Computed values

* BaCuBSe3 (space group Pmn21, no. 31): r2SCAN calculated density 4.51 g/cc, decomposition energy (negative if stable) 84 meV/atom, cohesion energy 4.17 eV atom⁻¹
* Mn2GaAl (space group P4/mmm, no. 123): r2SCAN calculated density 6.12 g/cc, decomposition energy (negative if stable) 1 meV/atom, cohesion energy 3.50 eV atom⁻¹, DOS(E_F) 0.37 per eV per atom
* Pt5Bi4Te2 (space group P-3m1, no. 164), non-spin-polarized: r2SCAN+rVV10 calculated density 13.37 g/cc, cohesion energy 4.44 eV atom⁻¹, DOS(E_F) 0.464 per eV per atom
* K4Y3U2S10 (space group R-3m, no. 166): r2SCAN calculated density 3.98 g/cc, decomposition energy (negative if stable) 18 meV/atom, cohesion energy 5.00 eV atom⁻¹, DOS(E_F) 0.20 per eV per atom
* MgCdSe2 (space group R3m): r2SCAN+rVV10 calculated density 4.50 g/cc, decomposition energy (negative if stable) 15 meV/atom, cohesion energy 3.22 eV atom⁻¹
* Li3Ni3OF7 (space group R3m, no. 160): r2SCAN+U calculated density 3.92 g/cc, decomposition energy (negative if stable) 51 meV/atom
* ZrPdAuIn (space group F-43m): r2SCAN calculated density 11.38 g/cc, cohesion energy 4.55 eV atom⁻¹, DOS(E_F) 0.40 per eV per atom
* Pb(AsF6)F (space group P-1, no. 2): r2SCAN+rVV10 calculated density 6.04 g/cc, decomposition energy (negative if stable) -127 meV/atom, cohesion energy 3.86 eV atom⁻¹